First-principles data

## B2 AlPt (Pm-3m, cubic)
r2SCAN results
width of the hyperbolic range of photon energy: 0.00 eV
chroma C*: 18
lightness L*: 72
redness a*: 10
yellowness b*: -14
least plasma energy over polarisations: 8.22 eV